zirconium monosilicide (ZrSi) (Fm-3m) / RPA@r2SCAN / energy relative to the Cmcm structure: 274.5 meV/atom
NiCuGaAl (F-43m) / r²SCAN / phonon-limited resistivity at 300 K: 7 μΩ cm
MgPt3S8 (R-3m) / HSE06+D3(BJ) / density of states within about 0.4 eV of the Fermi level: 0.224 states/eV per atom / elastic constant C11: 155.5 GPa / elastic constant C12: 62.19 GPa / elastic constant C13: 29.18 GPa / elastic constant C33: 115.1 GPa / elastic constant C44: -8.15 GPa
Cr4In (I4/m) / vdW-DF3-opt1 / density of states within about 0.2 eV of the Fermi level: 0.827 states/eV per atom
Ga5AlP4Sb2 (Pmm2), (001) in-plane biaxial strain of +0.75% / HSE / calculated band gap: 1.0 eV
SnGeSTe (Pm), +0.5% biaxial strain in the (100) plane / GGA-PBEsol / longest distance from Sn to its first shell of neighbours: 3.220 Å / strain normal to the (100) plane: -0.406 %
Sr3BN3 (P4/mmm) / r2SCAN+SOC / volume: 18 Å³ per atom
Lu2OSeF2 (R-3m), (11-20) plane strained biaxially by +2%, remaining dimensions unchanged / AM05 / calculated smallest direct gap: 2.545 eV
GaSc2Au (Fm-3m) / GGA-PBEsol (remark: doubtful) / mean Fermi velocity: 3.067 10⁵ m/s
Ba2ZrSnO6 (Fm-3m), at 4 GPa / GGA-PBEsol / lowest optical phonon at the zone centre (negative if imaginary): 50.10 cm⁻¹ / mean lattice thermal conductivity at 300 K: 7.316 W/(m K) / mean lattice thermal conductivity at 300 K with a single isotope of each element: 7.400 W/(m K)
Al2PAs (P-4m2), P = 8 GPa / r²SCAN / change in volume: -7.784 %
Sc6InN7 (R-3) / r2SCAN+rVV10 / hole mass (harmonic mean over directions): 0.452 m_e
HfNb2MoO6 (R3), on the lattice of HfV2MoO6 / r2SCAN+D3(BJ) (remark: doubtful: the cells may be in different spin or electronic states, so their differences needn't come from the stated change) / density of states within about 0.2 eV of the Fermi level: 0.520 states/eV per atom
WMoGe4 (Cmmm) / HISS / density of states within about 0.2 eV of the Fermi level: 0.064 states/eV per atom
K2SnH6 (Fm-3m) / r²SCAN / lattice constant a: 8.217 Å / density: 2.430 g/cm³ / mean distance to the nearest neighbour: 2.101 Å
Ta3NbMo2 (P4/mmm) / PET-OMat-S (machine-learned potential) (remark: without LO-TO splitting) / highest zone-center phonon: 217 cm⁻¹
CaIr2SiPb (I4mm), lattice fixed to that of CaIr2SiGe / r²SCAN / density of states within about 0.2 eV of the Fermi level: 0.247 states/eV per atom
LaScZn4 (P6/mmm) / r²SCAN / density of states within about 0.2 eV of the Fermi level: 0.688 states/eV per atom / Drude plasma energy (mean over directions): 3.645 eV / Drude plasma energy (in the basal plane): 3.847 eV / Drude plasma energy (along c): 3.204 eV / resistivity times mean free path, ρλ (mean over directions): 16.84 10⁻¹⁶ Ω m² / resistivity times mean free path, ρλ (in the basal plane): 16.06 10⁻¹⁶ Ω m²
NaMg2AlS4 (I-42m), (100) in-plane biaxial strain of -2.4% / r²SCAN / lattice constant c: 9.907 Å / density: 2.126 g/cm³ / mean distance to the nearest neighbour: 2.350 Å / shortest distance from Mg to its first shell of neighbours: 2.444 Å / longest distance from Mg to its first shell of neighbours: 2.460 Å / strain normal to the (100) plane: 2.487 %
BaTa2S6 (P-31m) / TPSS / formation energy: -1.2 eV per atom
Al6GaP3As4 (R3m) / rVV10 / volume: 23 Å³ per atom
YLaCu (Cmcm) / HSE12 (remark: without LO-TO splitting) / highest zone-center phonon: 138 cm⁻¹
Li6Br2ICl3 (P1) / GGA-PBEsol / transverse speed of sound in a polycrystal: 1.631 km/s / elastic Debye temperature: 191.3 K
VOsPt2 (P4/mmm) / WC (remark: doubtful: it includes the strain energy of another functional's geometry) / formation energy: -0.3 eV per atom